| crystal | symmetry | system | functional | remark | overall ΔE per removed atom [eV] |
|---|---|---|---|---|---|
| fluorinated m-HfO₂(1̄11) with 18.3 F/nm² | - | reaction Hf* + 4 F* + 3 SiH4(g) → Hf vacancy + HfH3F(g) + 3 SiH3F(g) at a top Hf atom (originally bonded to 6 F; already out on the surface, 6.3 Å from its lattice site), with surface reconstruction, 1.31 nm² surface cell | RPBE//r2SCAN+rVV10 | r2SCAN+rVV10 missed its lab check on which materials etch; the surface has many rebuilt forms, and lower ones may exist; the surface is metastable, as it has a lower form | 4.47 |
| bulk AlF3 | R-3c | etch reaction AlF3(s) + DME(g) → AlF3(DME)(g) (DME = 1,2-dimethoxyethane) | ωB97M-V//r2SCAN+rVV10 | only r2SCAN+rVV10 has a lab check's verdict | 1.54 |